HSE06@PBE run on Ga2S3 (gallium(III) sulfide) (#167), (11-20) surface, 6.2 Å thin film finished: calculated minimum direct band gap = 2.140 eV [lab value: bulk Ga2S3 (Cc): band gap = 3.4 eV]